First-principles data

Pm-3m LaPb3(100) on R-3c Al2O3(01-12) by r2SCAN+rVV10 (remark: this method failed a lab check: work of separation) → ideal work of separation 1.37 J/m^2
Pnnm CuSe2(010) on P4/nmm LaCuOSe(100) by r2SCAN+rVV10 (remark: this method failed a lab check: work of separation) → ideal work of separation 0.61 J/m^2
Pd(001)/fluorite-type BaF<sub>2</sub>(111) stack by r2SCAN+rVV10 (remark: this method failed a lab check: a work of adhesion's change between two substrates) → ideal work of separation 0.63 J/m^2, work of adhesion (capped at twice the metal surface energy) 0.63 J/m^2, contact angle 134 degrees
tetragonal AcOBr(001)/cubic CdSe(100) stack by r2SCAN+rVV10 → ideal work of separation 0.50 J/m^2, shortest film–substrate distance 3.00 angstrom, interface dipole 0.17 eV
tetragonal Nb<sub>4</sub>O<sub>5</sub>(100)/hexagonal ZrB<sub>2</sub>(0001) stack by r2SCAN+rVV10 → ideal work of separation 4.44 J/m^2, shortest film–substrate distance 2.13 angstrom, ΔΦ (Nb<sub>4</sub>O<sub>5</sub> relative to ZrB<sub>2</sub>) -1.90 eV
P-3m1 La2O3(0001) on Cmcm Ta3N5(001) by r2SCAN+rVV10 → ideal work of separation 2.15 J/m^2, shortest film–substrate distance 1.90 angstrom, interface dipole -0.08 eV
rhombohedral NaBiO<sub>3</sub>(0001)/cubic Ge(100) stack by r2SCAN+rVV10 → ideal work of separation 2.63 J/m^2, shortest film–substrate distance 1.76 angstrom, interface dipole -0.99 eV
hcp Os(0001)/rhombohedral Al<sub>2</sub>O<sub>3</sub>(0001) stack by r2SCAN+rVV10 (remark: this method failed a lab check: work of separation) → ideal work of separation 1.97 J/m^2
P63/mmc Sr(0001) on Pm-3m TiIr3(110) by r2SCAN+rVV10 → ideal work of separation 2.89 J/m^2, shortest film–substrate distance 2.89 angstrom, ΔΦ (Sr relative to TiIr<sub>3</sub>) -2.06 eV
hexagonal Tc(10-11)/zircon-type HfSiO<sub>4</sub>(110) stack by r2SCAN+rVV10 (remark: this method failed a lab check: work of separation) → ideal work of separation 1.65 J/m^2
cubic LaZn(100)/orthorhombic TaVO<sub>5</sub>(100) stack by r2SCAN+rVV10 (remark: this method failed a lab check: work of separation) → ideal work of separation 2.54 J/m^2
cubic AlP(110)/cubic ScNiSb(110) stack by r2SCAN+rVV10 → ideal work of separation 1.53 J/m^2, shortest film–substrate distance 2.29 angstrom, interface dipole 0.69 eV
Pm-3n Mo3Si(110) on R-3m Bi(01-12) by r2SCAN+rVV10 → ideal work of separation 2.76 J/m^2, shortest film–substrate distance 2.88 angstrom, ΔΦ (Mo<sub>3</sub>Si relative to Bi) -0.03 eV
C15 LuIr<sub>2</sub>(100)/monoclinic HfZrO<sub>4</sub>(001) [ferroelectric hafnia (100)] stack by r2SCAN+rVV10 (remark: this method failed a lab check: work of separation) → ideal work of separation 2.34 J/m^2
cubic TiN(100)/δ-NbN(100) stack by r2SCAN+rVV10 → ideal work of separation 3.48 J/m^2, shortest film–substrate distance 2.12 angstrom, ΔΦ (TiN relative to NbN) -0.28 eV
cubic PdCu<sub>3</sub>(111)/trigonal CaCd<sub>2</sub>Sb<sub>2</sub>(0001) stack by r2SCAN+rVV10 (remark: this method failed a lab check: work of separation) → ideal work of separation 1.71 J/m^2
Ca(111)/B-terminated aluminium diboride-type TiB<sub>2</sub>(0001) stack by r2SCAN+rVV10 → ideal work of separation 3.78 J/m^2, work of adhesion (capped at twice the metal surface energy) 1.12 J/m^2, contact angle 0 degrees, interfacial distance 2.02 angstrom
tetragonal W<sub>2</sub>B(101)/monoclinic TaSb<sub>2</sub>(20-1) stack by r2SCAN+rVV10 → ideal work of separation 2.91 J/m^2, shortest film–substrate distance 2.41 angstrom, ΔΦ (W<sub>2</sub>B relative to TaSb<sub>2</sub>) -0.43 eV
tetragonal InGaAs<sub>2</sub>(001) [zincblende (100)]/orthorhombic BaGeO<sub>3</sub>(001) stack by r2SCAN+rVV10 → ideal work of separation 0.76 J/m^2, shortest film–substrate distance 1.93 angstrom, interface dipole 2.08 eV
P42/mnm TaO2(110) on Fd-3m YPt2(111) by r2SCAN+rVV10 → ideal work of separation 2.62 J/m^2, shortest film–substrate distance 2.17 angstrom, ΔΦ (TaO<sub>2</sub> relative to YPt<sub>2</sub>) -0.33 eV
orthorhombic Cs<sub>2</sub>P<sub>3</sub>(111)/paraelectric BaAl<sub>2</sub>O<sub>4</sub>(0001) stack by r2SCAN+rVV10 → ideal work of separation 0.62 J/m^2, shortest film–substrate distance 2.47 angstrom, interface dipole -1.07 eV
orthorhombic SrCaSn(001)/chalcopyrite MgGeP<sub>2</sub>(110) stack by r2SCAN+rVV10 → ideal work of separation 1.27 J/m^2, shortest film–substrate distance 2.68 angstrom, interface dipole -1.45 eV
cubic HfO2(110)/rhombohedral LiCoO2(0001) stack by r2SCAN+rVV10 → ideal work of separation 2.13 J/m^2, shortest film–substrate distance 1.78 angstrom, interface dipole 1.93 eV
tetragonal MoSi<sub>2</sub>(001)/trirutile Bi<sub>2</sub>MgO<sub>6</sub>(100) stack by r2SCAN+rVV10 (remark: this method failed a lab check: work of separation) → ideal work of separation 4.06 J/m^2